Simulation summary

formula  case  theory  remark  result
clean Si(001)-2x1  reaction SiH3CH3(g) → SiH3* + CH3* (dissociative adsorption; the two halves go to the two atoms of one dimer) at whichever two nearby dimer atoms give the lowest path (bare Si and bare Si), surface supercell of 2.36 nm²  r2SCAN+rVV10  not checked against measurements  pre-reaction adsorption energy, negative when bound -0.61 eV; ΔE_rxn from the separated reactants to the product -2.34 eV
α-cristobalite SiO2(101) with 4.9 single silanols per nm²  reaction O-SiH3* + NH3 → O-SiH2(NH2)* + H2 (co-reactant's ligand exchange; following O-H* + SiH3(NiPr2) → O-SiH3* + HNiPr2; the grafted Si is bonded to one O of the surface), 1.63 nm² cell  rev-vdW-DF2//r2SCAN+rVV10  not checked against measurements  pre-reaction adsorption energy, negative when bound -0.70 eV; energy of reaction between isolated reactants and isolated products -0.89 eV; reaction energy excluding product desorption (separated reactants to adsorbed products) -0.95 eV; desorption energy of the gaseous product 0.06 eV